Q: What does DFT (PBEsol) give for Au1 Bi2 Pd1 Sn6 [P2, no. 3]?
A: The volume per atom is 25.2 Å³/atom.

Task: estimate the r2SCAN meta-GGA result for the (0001) surface of β-Ge3N4 [P63/m] (7.7 Å film).
Answer: E_vac − E_VBM 6.19 eV

Q: What does rev-vdW-DF2 give for a sheet of WS2?
A: The E_vac − E_VBM is 5.91 eV.

Task: estimate the PET-MAD-S 1.6 (machine-learned potential) result for W substituting for Nb in Ta2NbC3 [C2/m] (1 in 5).
Answer: energy of substitution 1.83 eV